rock-salt SiC in Fm-3m by PBE+D3 → theoretical bandgap 0.00 eV; vs measured: SiC (6H, P63mc): band gap 3.0 eV (298 K)
Pt2In in P63/mmc, at 20 GPa by r2SCAN → lattice parameter a 4.438 Å, c lattice constant 5.486 Å, crystal density 17.93 g/cm^3, average nearest-neighbor distance 2.622 Å, average distance from the In site to its 3 nearest neighbors 2.562 Å
SrAu5 in P6/mmm, hexagonal by LDA → lowest zone-centre optic mode frequency (negative when imaginary) 42.24 cm^-1
B2 ruthenium monosilicide, at p = 3 GPa by PBEsol (remark: doubtful) → DOS within ~0.2 eV of E_F 0.111 states/eV per atom
K2PtC2 in P-3m1, trigonal by PBEsol → lowest zone-centre optic mode frequency (negative when imaginary) 54.19 cm^-1
Co2Au3In3 in P3m1, trigonal, +3% uniaxial deformation along [0001], cell otherwise fixed by LDA → DOS within ~0.2 eV of E_F 0.566 states/eV per atom, spin polarization near the Fermi level -19.27 %, max. atomic spin moment m_s 1.565 μB, uniaxial stress σ (positive in tension) 3.037 GPa
Al3NiN in Pm-3m, cubic by SevenNet-l3i5 (machine-learned potential) → incompressibility 235 GPa
W4MoCAs4 in P3m1, trigonal by PET-OMat-S (machine-learned potential) → average volume per atom 15.1 Å^3/atom
ordered AlAs0.5P0.5 in P-4m2, tetragonal, fixed Ga2AsP cell by PET-OMat-S+D3(BJ) (machine-learned potential) (remark: without LO-TO splitting) → highest-frequency Γ mode without LO–TO splitting 420 cm^-1
ordered MgSnS1.5Se0.5 in Pm, monoclinic by MACE-MPA-0 (machine-learned potential) → ΔH_f -0.84 eV/atom
β-germanium nitride in P6_3/m, hexagonal, relaxed from P63 by PBE+D3(BJ) → average volume per atom 12.6 Å^3/atom
Ni4Cu3Al7 in P3m1, trigonal by MACE-MPA-0 (machine-learned potential) → lowest zone-centre optic mode frequency (negative when imaginary) 25.09 cm^-1